r2SCAN+D3(BJ) predicts that CaZrO3 [R-3] has a lowest optical phonon at the zone centre (negative if imaginary) of 164.2 cm⁻¹, a mean electronic relative permittivity of 3.826, a long-wavelength refractive index (mean over directions) of 1.956 and a birefringence (extraordinary less ordinary index) of -0.130. Experimentally, CaZrO3 (orthorhombic perovskite, Pnma) has a refractive index of 2.05 (at 589 nm, least principal value).